Calculated properties

We ran r2SCAN on orthorhombic CsMnO₃Tl (Cmcm) and found that its calculated k-mesh bandgap (can be wider than the actual bandgap, values under 0.1 eV given as 0) is 1.26 eV. We ran PBE+U on tetragonal F₆Fe₂KRb (P4/mmm) and found that its calculated k-mesh bandgap (can be wider than the actual bandgap, values under 0.1 eV given as 0) is 3.61 eV. We ran r2SCAN on orthorhombic AuCa₄MnO₆ (Cmcm) and found that its calculated k-mesh bandgap (can be wider than the actual bandgap, values under 0.1 eV given as 0) is 0.89 eV. We ran PBE+U on tetragonal O₆SeV₂ (P4₂/mnm) and found that its calculated k-mesh bandgap (can be wider than the actual bandgap, values under 0.1 eV given as 0) is 0.00 eV. We ran PBE+U on orthorhombic Cr₂NbO₈Ta (Amm2) and found that its calculated k-mesh bandgap (can be wider than the actual bandgap, values under 0.1 eV given as 0) is 1.45 eV. We ran PBE+U on monoclinic B₂GaGd₂Os₂ (C2/c) and found that its calculated k-mesh bandgap (can be wider than the actual bandgap, values under 0.1 eV given as 0) is 0.00 eV. We ran r2SCAN on hexagonal BaCr₄O₉ (P-6c2) and found that its calculated k-mesh bandgap (can be wider than the actual bandgap, values under 0.1 eV given as 0) is 0.00 eV. When monoclinic AgCu₂F₇Fe (C2/c) is calculated with r2SCAN, the calculated k-mesh bandgap (can be wider than the actual bandgap, values under 0.1 eV given as 0) is 0.00 eV. When hexagonal Cr₃InO₈Zn (P6₃mc) is calculated with PBE+U, the calculated k-mesh bandgap (can be wider than the actual bandgap, values under 0.1 eV given as 0) is 0.00 eV. When Eu5CuSb3 (P63/mcm) is calculated with PBE+U, the calculated k-mesh bandgap (can be wider than the actual bandgap, values under 0.1 eV given as 0) is 0.00 eV. When Sr4Mn2O7 (Cmce) is calculated with r2SCAN, the calculated k-mesh bandgap (can be wider than the actual bandgap, values under 0.1 eV given as 0) is 2.11 eV. When Ba2NiSeO6 (Fm-3m) is calculated with PBE+U, the calculated k-mesh bandgap (can be wider than the actual bandgap, values under 0.1 eV given as 0) is 0.00 eV.